1. InGaZnO4 in a low-density amorphous state at 4.75 g/cm³, O atom (bonded to 1 In, 1 Ga and 2 Zn; 3.85 Å from the defect) at interstitial H (charge +1; as a hydroxyl; nearest metals Ga at 2.4 Å, In at 2.7 Å, Zn at 2.9 Å, In at 2.9 Å and Zn at 3.2 Å): DFT-r2SCAN (remark: not checked against measurements; a learned potential made the glass; without the cell's charged background, about 0.2 eV higher per unit of positive charge; with the core hole its sign may differ) initial-state O 1s binding-energy shift (relative to its element's mean in the defect-free film) 0.61 eV, initial-state O 1s binding-energy shift (relative to the same atom without the defect) 0.52 eV